{"compound": "Dy2O3", "space_group": "Ia-3", "system": "interstitial Fe", "method": "HSE06", "remark": "4f levels left out", "transition level ε(0/−1) measured from the VBM [eV]": 5.22, "transition level ε(0/−1) measured down from the CBM [eV]": 0.27}